{"formula": "AuSn2", "sg": "R-3m, No. 166", "xc": "r²SCAN+rVV10", "density of states N(E) averaged over approximately E_F ± 0.2 eV [states/eV per atom]": 0.373, "mean magnitude of the group velocity on the Fermi surface [10⁵ m/s]": 10.55, "free-carrier plasma energy averaged over all directions [eV]": 7.416, "ħω_p,ab [eV]": 7.913, "bare c-axis plasma frequency ω_p,c [eV]": 6.304, "(ρλ)_avg over directions [10⁻¹⁶ Ω m²]": 11.19}
{"formula": "SnSiGe2", "sg": "R3m, No. 160", "case": "+1.5% equibiaxial strain in (0001)", "xc": "AM05", "density of states N(E) averaged over approximately E_F ± 0.2 eV [states/eV per atom]": 0.050, "E(ε) − E(0) [meV per atom]": 4.761, "average in-plane stress (σ_xx + σ_yy)/2 (tensile > 0) [GPa]": 2.022}